Calculated properties

Within r2SCAN meta-GGA, Ti2NiPd2 (Cm, no. 8) (remark: doubtful: it relaxed to a cell whose proportions differ from the given one's by over 8%) is found to have a bulk elastic modulus of 171 GPa.
Within PET-MAD-S 1.6 (machine-learned potential), InAl2AsP2 (P3m1) is found to have a bulk elastic modulus of 70 GPa.
InNbO4 (P2/c) (+3% shear strain between [100] and [010]) was studied in HSE06 hybrid DFT, where its calculated E_g (direct) equals 5.057 eV, its E_strain equals 1.920 meV per atom and its shear stress equals 1.722 GPa.
Within OFR2, SrAl2 (P4/nmm, no. 129) is found to have a density of states within about 0.2 eV of the Fermi energy of 0.244 states/eV per atom.